Computed values

optB88-vdW//r²SCAN+rVV10 gives the reaction MoOCl4 → MoOCl3* + Cl* at a full inhibitor layer of pyridine (bound by pyridine → C5H4N* + ½ H2; 4.6 per nm²) on bare Mo(110) surface (1.54 nm² supercell) (remark: not checked against measurements) a reaction energy (from the separated reactants to the adsorbed products) of -2.22 eV. RPBE//rev-vdW-DF2 predicts that the reaction Ru(CH2C(CH)CH2)(CO)3* → Ru(CO)3* + CH2C(CH)CH2* on Ru(10-11) (remark: this method puts whole depositions too far uphill; a ligand is bound by another atom than usual) has a reaction energy (each species adsorbed separately) of 0.15 eV. HSE06-D3(BJ)//r²SCAN+rVV10 predicts that the reaction B2H6 → B2H5* + H* (in which further bonds part too, opening one of the surface's Si-O bonds) on dried amorphous SiO<sub>2</sub> surface exposing strained Si sites (free OH density 1.4 nm⁻²) (1.45 nm² supercell) (remark: not checked against measurements; one patch of a glass that a learned potential made; other bonds change too; the slab has a lower form) has a reaction energy (from the separated reactants to the adsorbed products) of -1.70 eV.